DFT results

With LDA, we obtain for MgZnHg4Se6 (No. 8) (remark: doubtful: it includes the strain energy of another functional's geometry) an excess enthalpy over a mechanical mixture of Imm2 MgHg2Se3 and Imm2 ZnHg2Se3 of 1.597 meV atom⁻¹.